First-principles data

Ag4Zn2Si2S7O [P1]
functional: DFT (r2SCAN)
remark: doubtful
hole mass (harmonic mean over directions): 1.815 m_e